First-principles data

HSE06+D3 predicts that ruthenium tetroxide (RuO4) (I-42m) (at 6 GPa) has a length of lattice vector a of 4.084 Å, a lattice parameter c of 7.642 Å, a ρ_calc of 4.301 g/cm³ and a ⟨d_NN⟩ of 1.665 Å. As measured, RuO4 (brown) at ambient pressure has a density of 3.29 g/cm³.
MACE-MPA-0 (machine-learned potential) predicts that LuSbO4 (I41/a) has an enthalpy of formation of -2.55 eV/atom.